CCSD(T)//ωB97X-D3(BJ) predicts that the reaction Pb(OH)$_3$(g) + e⁻ → Pb(OH)$_2$(g) + OH⁻(g) (remark: not checked against measurements) has a thermochemical threshold energy at 0 K of -0.94 eV.

CCSD(T)//ωB97X-D3(BJ) predicts that the gas-phase dissociative ionization e⁻ + SrI2 → SrI + I⁺ + 2 e⁻ (remark: not checked against measurements) has a thermochemical threshold energy at 0 K of 13.87 eV.

ωB97M-V//ωB97X-D3(BJ) gives the polar dissociation of an isolated Zn(NH$_2$)$_2$ molecule to Zn(NH$_2$)⁺ and NH$_2$⁻ by electron impact (remark: not checked against measurements) a thermochemical threshold energy at 0 K of 10.95 eV.

r²SCAN-D4//ωB97X-D3(BJ) gives electron-impact dissociative attachment of IF$_2$ gas forming IF and F⁻ (remark: not checked against measurements) a thermochemical threshold energy at 0 K of -0.89 eV.

ωB97M-V//ωB97X-D3(BJ) gives the gas-phase dissociative ionization e⁻ + Sn(OtBu)2 → Sn(OtBu) + OtBu⁺ (rearranged) + 2 e⁻ (remark: not checked against measurements) a thermochemical threshold energy at 0 K of 9.39 eV.

B2GP-PLYP-D3(BJ)//ωB97X-D3(BJ) gives the gas-phase ion-pair formation e⁻ + TaF4(OiPr) → TaF3(OiPr)⁺ + F⁻ + e⁻ (remark: not checked against measurements) a thermochemical threshold energy at 0 K of 9.06 eV.

PBE0-D3(BJ)//ωB97X-D3(BJ) gives the gas-phase dissociative electron attachment e⁻ + Al(SiH3)Cl → Al(SiH3) + Cl⁻ (remark: not checked against measurements) a thermochemical threshold energy at 0 K of 0.39 eV.

B2GP-PLYP-D3(BJ)//ωB97X-D3(BJ) predicts that the electron-induced dipolar dissociation of gaseous SnH$_2$F$_2$ into F⁻ and SnH$_2$F⁺ (remark: not checked against measurements) has a thermochemical threshold energy at 0 K of 9.71 eV.